Computed values

crystal, space group, system, method, remark, vacuum work function [eV]
CrB-type CaSi, Cmcm, "(001)-oriented surface, slab thickness = 3.9 Å", PBEsol, -, 2.8
Ta4SeS, -, "Cl_{S} in a sheet, 1 out of 4", PBE, doubtful, 3.7
monoclinic TiPtSe3Te, Cm, "sheet, thickness 1 layer", rev-vdW-DF2, doubtful, 4.6
orthorhombic CrNiTe2, Imm2, "(010)-oriented surface, slab thickness = 5.7 Å", PBE, -, 4.7